| crystal | case | functional | remark | result |
|---|---|---|---|---|
| a-InZnO (In:Zn = 5:1) | O atom (bonded to 3 In and 1 Zn; 2.52 Å from the defect) at an O vacancy (charge 0; the missing O was bonded to 4 In; nearest metals In at 2.0 Å, In at 2.1 Å, In at 2.3 Å, In at 2.4 Å and In at 3.5 Å) | r2SCAN | such values missed their lab check; a learned potential made the glass; it may ionize in a larger cell | ¹⁷O quadrupolar coupling constant C_Q 2.13 MHz; quadrupolar asymmetry 0.40 |
| InGaZnO₄ in a low-density amorphous state at 4.75 g/cm³ | O atom (bonded to 1 Ga and 3 Zn at 1.86 to 2.05 Å), defect-free, melt-quenched sample 5 | HSE06 on r2SCAN geometries | such values missed their lab check; a learned potential made the glass | ¹⁷O quadrupolar coupling constant C_Q -2.90 MHz |
| amorphous In-Ga-Zn oxide (In:Ga:Zn = 1:2:1) | O atom (bonded to 2 In and 1 Ga at 1.84 to 2.13 Å), defect-free, quenched sample 3 | r2SCAN | such values missed their lab check; a learned potential made the glass; the sign means little, as η is near 1 | ¹⁷O quadrupolar coupling constant C_Q 4.77 MHz; quadrupolar asymmetry 0.92 |
| amorphous In-Ga-Zn oxide (In:Ga:Zn = 1:3:2) | O atom (bonded to 1 In, 1 Ga and 1 Zn; 3.16 Å from the defect) at interstitial H (charge -1; as H on metal; nearest metals Ga at 1.6 Å, Ga at 2.5 Å, Zn at 2.8 Å, Zn at 2.9 Å and Zn at 3.4 Å) | LAK on r2SCAN geometries | such values missed their lab check; a learned potential made the glass; usually not the lowest form at this charge; includes a lasting rearrangement of the glass | ¹⁷O quadrupolar coupling constant C_Q 5.36 MHz |
| amorphous In-Ga-Zn oxide (In:Ga:Zn = 2:1:1) | O atom (bonded to 1 In, 1 Ga and 1 Zn; 2.73 Å from the defect) at an O vacancy holding two H (charge +2; as one H on metal and a hydroxyl; the missing O was bonded to 1 In, 1 Ga and 1 Zn; nearest metals Ga at 1.8 Å, Zn at 2.1 Å, In at 2.1 Å, Ga at 3.0 Å and Zn at 3.6 Å) | r2SCAN | such values missed their lab check; a learned potential made the glass; includes a lasting rearrangement of the glass | ¹⁷O quadrupolar coupling constant C_Q 3.69 MHz; quadrupolar asymmetry 0.53 |
| a-InGaO (In:Ga = 1:1) | O atom (bonded to 2 In and 1 Ga at 1.83 to 2.12 Å), defect-free, melt-quenched sample 1 | LAK on r2SCAN geometries | such values missed their lab check; a learned potential made the glass | ¹⁷O quadrupolar coupling constant C_Q 5.75 MHz |
| amorphous In-Ga-Zn-O (In:Ga:Zn = 2:2:1) | O atom (bonded to 3 In and 1 Ga; 3.73 Å from the defect) at interstitial H (charge -1; as a hydroxyl; nearest metals Zn at 2.4 Å, Zn at 2.5 Å, In at 2.8 Å, In at 2.9 Å and In at 2.9 Å) | r2SCAN | such values missed their lab check; a learned potential made the glass; metals trap two of the electrons, and in HSE06 such forms are almost never as stable as charge +1; includes a lasting rearrangement of the glass | ¹⁷O quadrupolar coupling constant C_Q 1.09 MHz; quadrupolar asymmetry 0.89 |
| amorphous In-Ga-Zn-O (In:Ga:Zn = 1:1:2) | O atom (bonded to 4 In; 2.95 Å from the defect) at an O vacancy holding one H (charge -1; as H on metal; the missing O was bonded to 2 In and 2 Zn; nearest metals In at 1.7 Å, Zn at 1.9 Å, Zn at 2.0 Å, Zn at 2.6 Å and Zn at 3.3 Å) | HSE06 on r2SCAN geometries | such values missed their lab check; a learned potential made the glass; it may ionize in a larger cell; metals trap two of the electrons, and in HSE06 such forms are almost never as stable as charge +1; includes a lasting rearrangement of the glass; the sign means little, as η is near 1 | ¹⁷O quadrupolar coupling constant C_Q -1.72 MHz |
| amorphous In-Ga-Zn-O (In:Ga:Zn = 5:1:3) | O atom (bonded to 3 In and 1 Zn; 3.91 Å from the defect) at interstitial H (charge +1; as a hydroxyl; nearest metals In at 2.5 Å, In at 2.5 Å, In at 3.0 Å, In at 3.0 Å and In at 3.0 Å) | HSE06 on r2SCAN geometries | such values missed their lab check; a learned potential made the glass | ¹⁷O quadrupolar coupling constant C_Q -1.40 MHz |
| amorphous In-Ga-Zn-O (In:Ga:Zn = 1:4:1) | O atom (bonded to 3 Ga and 1 Zn at 1.88 to 2.03 Å), defect-free, melt-quenched sample 1 | HSE06 on r2SCAN geometries | such values missed their lab check; a learned potential made the glass | ¹⁷O quadrupolar coupling constant C_Q -2.62 MHz |
| amorphous In-Ga-Zn oxide (In:Ga:Zn = 4:1:1) | O atom (bonded to 3 In; 2.59 Å from the defect) at an O vacancy (charge +2; the missing O was bonded to 3 In and 1 Ga; nearest metals In at 2.2 Å, In at 2.4 Å, Ga at 2.6 Å, In at 2.8 Å and In at 3.8 Å) | r2SCAN | such values missed their lab check; a learned potential made the glass; the sign means little, as η is near 1 | ¹⁷O quadrupolar coupling constant C_Q 4.90 MHz; quadrupolar asymmetry 1 |
| a-InGaO (In:Ga = 2:1) | O atom (bonded to 2 In and 2 Ga; 3.65 Å from the defect) at an O vacancy holding two H (charge +2; as one H on metal and a hydroxyl; the missing O was bonded to 4 In; nearest metals In at 2.1 Å, In at 2.2 Å, In at 2.3 Å, In at 2.6 Å and In at 3.6 Å) | r2SCAN | such values missed their lab check; a learned potential made the glass | ¹⁷O quadrupolar coupling constant C_Q -2.47 MHz; quadrupolar asymmetry 0.79 |